DFT results

We ran r2SCAN meta-GGA on BaSc2Zr2C3 [P2_1/m] and found that its maximum magnetic moment on an individual atom is 0.12 μB, its magnetisation μ0M is 0.00 T and its magnitude of the spin polarization at the Fermi level is 0.00 %.

When LaFeOsSi2 [I-4m2] is calculated with r2SCAN meta-GGA, the maximum magnetic moment on an individual atom is 2.33 μB, the magnetisation μ0M is 0.00 T, the magnitude of the spin polarization at the Fermi level is 0.00 % and the lowest energy among non-FM spin configurations, referenced to FM is -63 meV per magnetic atom.

When the Cu2S3(11-22) surface [P-3m1] is calculated with r2SCAN meta-GGA (remark: perhaps lowered by a distortion), the surface energy σ is 0.2 J/m².

When the (101) surface of L10 PtZn [P4/mmm] (sites: 2) is calculated with RPA, on RPBE's structures, the ΔE_ads of CO at the RPA level is -1.17 eV.

When ScIrMo6O16 [Immm] is calculated with r²SCAN+U, the ρ is 6.47 g cm⁻³, the energy relative to competing phases is 37 meV/atom and the DOS(EF) is 0.16 per eV per atom.

When W(AsO3)(AsO4) [P-3] is calculated with r²SCAN+U, the net magnetic moment μ is 0.0 Bohr magnetons per atom.

We ran DFT (PBEsol) on TiReB3 [Cmcm] and found that its net magnetic moment μ is 0.0 Bohr magnetons per atom.

We ran r2SCAN meta-GGA on the Sc3WRu4(201) surface [P4/mmm] and found that its surface energy σ is 2.4 J/m².